DFT results

- amorphous In-Ga oxide (In:Ga = 1:5), Ga atom (bonded to 5 O; to 4 O without the defect; 2.47 Å from the defect) at interstitial H (charge +1; as a hydroxyl; nearest metals Ga at 2.5 Å, Ga at 2.6 Å, In at 2.8 Å, Ga at 2.8 Å and In at 2.9 Å): r2SCAN (remark: not checked against measurements; a learned potential made the glass; without the cell's charged background, about 0.2 eV higher per unit of positive charge; with the core hole its sign may differ) initial-state Ga 1s core-level binding energy shift relative to the Ga average in the defect-free film 0.27 eV, initial-state ΔBE(Ga 1s) vs. the same atom without the defect 0.38 eV
- clean (100) surface of copper, Cl atom (in Cl3Si; bonded to Si, and to Cu of the surface; one of 2 alike) of reacted SiCl4 (split into Cl3Si (on Cu) and Cl (on Cu)), adsorbate coverage of 0.99 per nm²: RPBE ΔSCF on r2SCAN+rVV10 geometries (remark: not checked against measurements; other products may be lower) Cl 2p3/2 binding energy shift relative to Cl bonded to Si in gas-phase SiCl4 (work function of the adsorbate-free surface added) -3.01 eV
- the reaction CoCp(CO)2* → Co(CO)2* + (Cp)* on Si-terminated CoSi2(111) precovered with 2.0 (Cp) per nm², 1.49 nm² cell: harmonic transition-state theory on rev-vdW-DF2 (remark: this method missed its lab check on clean surfaces' barriers; the layer rearranges into a higher form than its reference, and a lower one may exist; the search may have missed a lower arrangement of the layer; any barrier to entering the layer is left out; DFT didn't follow the whole path; may be too fast, as any rise to the separated fragments isn't counted) log10 of the reactive sticking coefficient at 300 °C, neglecting site blocking by the layer -5.6
- reaction Al(CH3)3* → Al(CH3)2* + CH3* on Al/Ni-terminated NiAl(110) precovered with 1.2 dmap per nm², 1.64 nm² cell, dmap: 1-dimethylamino-2-propoxide: r2SCAN+rVV10//rev-vdW-DF2 (remark: the same calculation in rev-vdW-DF2 missed its lab check on clean surfaces' barriers; the layer rearranges into a lower form than its reference; counts from the reactant's rearranged layer; the top may be too high, as its layer is in a higher form than the reactant's; the search may have missed a lower arrangement of the layer) energy barrier for the surface reaction from the adsorbed initial state 0.21 eV
- cubic CeO2, Au interstitial defect (Au_i), best-case growth conditions for incorporation, μ_Au = 0 eV with the elemental standard state as zero: r2SCAN with HSE06 band edges (remark: a lower state may be missing; an unsure finite-size correction; not checked against measurements) defect formation energy at the valence band maximum (q = +5) -1.66 eV, defect formation energy at the valence band maximum (q = +4) -1.11 eV
- sapphire (Al2O3), Nb replacing Al (Nb_Al), charge +1, spin 1/2, about C1 symmetry, nucleus: Al with 6 O at 1.84 to 1.98 Å, 3.29 Å from the atom with the most spin: HSE06 ²⁷Al nuclear quadrupole coupling constant (NQCC) 2.33 MHz, asymmetry parameter η 0.61, spin-up minus spin-down electron count in the atom's Voronoi cell 0.005 electrons, s-orbital spin population in the atom's PAW sphere 0.002 electrons, p-projected spin magnetization within the atom's PAW sphere 0.002 electrons, integrated d spin density inside the atomic PAW sphere 0.001 electrons
- H/RuAl(110) (single adatom, bare surface): r2SCAN+rVV10 (remark: this method missed its lab check on barriers; the program warned about an electronic state; the slab's magnetism may be an artefact) lowest hopping diffusion barrier 0.400 eV, Ed (hopping, second easiest direction) 0.692 eV
- Ga-substituted Pbca Hf0.5Zr0.5O2 (antipolar orthorhombic), Ga/(all cations) = 12.5%, compensating O vacancy site fraction = 3.12%, Hf14Zr14Ga4O62 SQS supercell, one configuration, matched to the polar phase's (111) plane at +2% biaxial strain, own lowest-energy orientation: HSE06 on r2SCAN+rVV10 geometries (remark: not checked against measurements) theoretical bandgap (counting any defect levels) 5.40 eV
- Ir (fcc) sigma-9 (221)[1-10] symmetric tilt boundary containing Ti, solute on the Ir site 1.7 Å away from the interface plane, boundary area of 0.89 nm² per solute atom: r2SCAN (remark: this method missed its lab check) E_seg vs. substitutional solute in bulk Ir (E_seg < 0: segregation favored) 0.21 eV
- SiCl3–H bond-breaking step SiHCl3* → SiCl3* + H* on Ni-terminated δ-Ni2Si(100) (b < a < c) with 5.7 Cl nm⁻² preadsorbed, surface cell area 1.05 nm²: harmonic transition-state theory on optB88-vdW//rev-vdW-DF2 (remark: the same calculation in rev-vdW-DF2 missed its lab check on clean surfaces' barriers; may be too fast, as any rise to the separated fragments isn't counted) log10 of the rate constant of the forward reaction in s⁻¹ at 200 °C 11.2, log10 of the rate constant of the forward reaction in s⁻¹ at 300 °C 11.5, log10 of the rate constant of the forward reaction in s⁻¹ at 400 °C 11.8, log10 of the reactive sticking coefficient at 300 °C, neglecting site blocking by the layer 0.0
- RhSi (#62), diffusion of interstitial Br, Br on the Si site with that atom kicked out in the ground state, along the fastest diffusion direction, [010]: r2SCAN + harmonic transition-state theory (remark: not checked against measurements; the lowest interstitial has a host atom off its site, which may take a high barrier to reach; the small cell strains the interstitial, raising its energy; the small cell strains the saddle, raising its energy; a lower path may have been missed; most of the impurity would be trapped at vacancies, so a measured diffusivity would be lower) base-10 logarithm of the diffusivity D (m²/s) at 100 °C -36.0, base-10 logarithm of the diffusivity D (m²/s) at 400 °C -23.0, base-10 logarithm of the diffusivity D (m²/s) at 800 °C -17.0, activation energy for diffusion from the Arrhenius slope at 400 °C 2.15 eV, log₁₀[D₀/(m² s⁻¹)] at 400 °C -6.9
- BaZrO3 (#221), cubic perovskite, [111] uniaxial-stress tensile loading, transverse and shear stresses relaxed: PBEsol (remark: past the first instability in r2SCAN) true stress at 52.5% tensile strain 52.7 GPa, true stress at 55% tensile strain 52.4 GPa, true stress at 57.5% tensile strain 52.0 GPa